Task: estimate the r²SCAN+rVV10 result for Li(CF4)2(PF6) (P-1).
Answer: ρ_calc 2.51 g cm⁻³, formation energy ΔEcp relative to the most competing phases 29 meV per atom and cohesive energy 4.27 eV/atom

Q: What does r²SCAN give for TiRu2 (P-1)?
A: The ρ_calc is 9.78 g cm⁻³, the formation energy ΔEcp relative to the most competing phases is 46 meV per atom, the cohesive energy is 6.27 eV/atom and the electronic density of states at the Fermi level N(EF) is 0.46 per eV per atom.

Q: What does r²SCAN give for Mn4MgGe3 (P4mm, No. 99)?
A: The ρ_calc is 5.75 g cm⁻³, the formation energy ΔEcp relative to the most competing phases is 65 meV per atom, the cohesive energy is 3.45 eV/atom and the electronic density of states at the Fermi level N(EF) is 0.37 per eV per atom.

Task: estimate the r²SCAN+U+rVV10 result for VTiI6 (P42/m, No. 84).
Answer: ρ_calc 4.83 g cm⁻³

Task: estimate the r²SCAN result for Rh3TaSi (C2/m, No. 12).
Answer: ρ_calc 12.26 g cm⁻³, formation energy ΔEcp relative to the most competing phases 26 meV per atom, cohesive energy 6.53 eV/atom and electronic density of states at the Fermi level N(EF) 0.48 per eV per atom

Q: What does r²SCAN+rVV10 give for GaAlS3 (R3m) (no spin)?
A: The ρ_calc is 3.41 g cm⁻³ and the cohesive energy is 4.14 eV/atom.

Task: estimate the r²SCAN result for Li5AsO (Pnma).
Answer: ρ_calc 2.44 g cm⁻³, formation energy ΔEcp relative to the most competing phases 31 meV per atom and cohesive energy 3.23 eV/atom

Q: What does r²SCAN+rVV10 give for SnCaGe2Se4 (P4/mmm, No. 123)?
A: The ρ_calc is 5.30 g cm⁻³, the formation energy ΔEcp relative to the most competing phases is 85 meV per atom, the cohesive energy is 3.82 eV/atom and the electronic density of states at the Fermi level N(EF) is 0.04 per eV per atom.

Q: What does r²SCAN give for W3Ge2 (I4/mmm, No. 139)?
A: The ρ_calc is 15.04 g cm⁻³, the formation energy ΔEcp relative to the most competing phases is 122 meV per atom, the cohesive energy is 6.21 eV/atom and the electronic density of states at the Fermi level N(EF) is 0.38 per eV per atom.

Q: What does r²SCAN+rVV10 give for La2Pd2S5 (I4/m)?
A: The ρ_calc is 5.33 g cm⁻³, the formation energy ΔEcp relative to the most competing phases is 106 meV per atom and the cohesive energy is 5.16 eV/atom.

Task: estimate the r²SCAN+U result for Rh7Fe3O15 (P63/mcm, No. 193).
Answer: ρ_calc 6.73 g cm⁻³ and formation energy ΔEcp relative to the most competing phases 118 meV per atom

Q: What does r²SCAN+rVV10 give for Mn3ZrS5 (Pmmm)?
A: The ρ_calc is 3.87 g cm⁻³, the formation energy ΔEcp relative to the most competing phases is 229 meV per atom, the cohesive energy is 4.63 eV/atom and the electronic density of states at the Fermi level N(EF) is 0.18 per eV per atom.

Task: estimate the r²SCAN+rVV10 result for Ag2Ge2RuS5 (Amm2).
Answer: ρ_calc 5.32 g cm⁻³, formation energy ΔEcp relative to the most competing phases 58 meV per atom and cohesive energy 4.00 eV/atom

As measured, V2O5 (Pmmn) has a density of 3.36 g/cm³ (293 K) and a cohesive energy of 5.6292 eV per atom (0 K).
Q: What does r²SCAN+rVV10 give for V2O5 (divanadium pentoxide) (C2, No. 5)?
A: The ρ_calc is 3.76 g cm⁻³, the formation energy ΔEcp relative to the most competing phases is 36 meV per atom and the cohesive energy is 5.88 eV/atom.

Q: What does r²SCAN give for OsTlO3 (R-3, No. 148)?
A: The ρ_calc is 8.30 g cm⁻³ and the cohesive energy is 4.73 eV/atom.

Task: estimate the r²SCAN result for ZrSi2N4 (P21/c, No. 14).
Answer: ρ_calc 4.43 g cm⁻³, formation energy ΔEcp relative to the most competing phases 97 meV per atom and cohesive energy 6.24 eV/atom

Q: What does r²SCAN give for CaTiC (P-3)?
A: The ρ_calc is 2.87 g cm⁻³, the formation energy ΔEcp relative to the most competing phases is 195 meV per atom, the cohesive energy is 5.25 eV/atom and the electronic density of states at the Fermi level N(EF) is 0.40 per eV per atom.

Task: estimate the r²SCAN result for Gd4O5 (I4cm, No. 108).
Answer: ρ_calc 7.42 g cm⁻³, formation energy ΔEcp relative to the most competing phases 30 meV per atom and cohesive energy 6.78 eV/atom

Task: estimate the r²SCAN result for Cu4MoO5 (P4mm) (no spin).
Answer: ρ_calc 4.57 g cm⁻³, cohesive energy 4.54 eV/atom and electronic density of states at the Fermi level N(EF) 0.133 per eV per atom

Q: What does r²SCAN give for FeInO3 (Pna21)?
A: The ρ_calc is 5.98 g cm⁻³, the formation energy ΔEcp relative to the most competing phases is 68 meV per atom and the cohesive energy is 4.82 eV/atom.

Q: What does r²SCAN give for ScVN2 (P63/mmc)?
A: The ρ_calc is 5.31 g cm⁻³, the formation energy ΔEcp relative to the most competing phases is 70 meV per atom and the cohesive energy is 6.27 eV/atom.

Task: estimate the r²SCAN+rVV10 result for VMnSe3F (P1, No. 1).
Answer: ρ_calc 4.95 g cm⁻³, formation energy ΔEcp relative to the most competing phases 61 meV per atom, cohesive energy 4.20 eV/atom and electronic density of states at the Fermi level N(EF) 0.21 per eV per atom

Q: What does r²SCAN+rVV10 give for MoNi3As3 (P1)?
A: The ρ_calc is 8.48 g cm⁻³, the formation energy ΔEcp relative to the most competing phases is 62 meV per atom, the cohesive energy is 4.54 eV/atom and the electronic density of states at the Fermi level N(EF) is 0.44 per eV per atom.

Q: What does r²SCAN+rVV10 give for AgAs2P (I-42d, No. 122)?
A: The ρ_calc is 5.37 g cm⁻³, the formation energy ΔEcp relative to the most competing phases is 173 meV per atom and the cohesive energy is 3.05 eV/atom.